Q: What does LDA give for monoclinic Ga3 In1 Mg2 O12 Zn4 (space group Pm)?
A: The hole effective mass (harmonic mean over directions) is 0.909 mₑ and the formation energy referenced to the R3m phases of MgZn<sub>2</sub>In<sub>2</sub>O<sub>6</sub> and MgZn<sub>2</sub>Ga<sub>2</sub>O<sub>6</sub> is 46.83 meV atom⁻¹.

Task: estimate the AM05 result for TiGeN2O (space group Cc).
Answer: hole effective mass (harmonic mean over directions) 1.769 mₑ

Task: estimate the MS-B86bl result for monoclinic Cd3 Pb4 S2 Se4 Te1 (space group Cm).
Answer: hole effective mass (harmonic mean over directions) 0.263 mₑ

Task: estimate the PBEsol result for a sheet of ordered Sb<sub>2</sub>Se<sub>2.5</sub>S<sub>0.5</sub>.
Answer: hole effective mass (harmonic mean over directions) 0.564 mₑ and enthalpy of mixing from the two-dimensional end members Sb<sub>2</sub>S<sub>3</sub> and Sb<sub>2</sub>Se<sub>3</sub> of the same structure type -2.29 meV atom⁻¹